First-principles data

When CoPd₃Si₈ [No. 47] is calculated with MACE-MPA-0 (machine-learned potential), the lowest optical phonon frequency at Γ (imaginary shown as negative) is 28.31 cm⁻¹.
When cubic BaTiO3 [Pm-3m] (+1% uniaxial strain along [001]) is calculated with revPBE, the electron band mass is 0.58 m_e. As measured, unstrained BaTiO3 (phase not stated) has an electron mass of 10 m_e (smallest effective mass, slightly oxygen-deficient).
We ran SevenNet-l3i5 (machine-learned potential) on Ta2V2TiC5 [I4/mmm] and found that its compression modulus is 309 GPa.
We ran PBE+D3(BJ) on TiZrS₄ [No. 156] (uniaxially strained by +0.75% along [11-20]) and found that its mean lateral strain ε_lat is -0.146 %.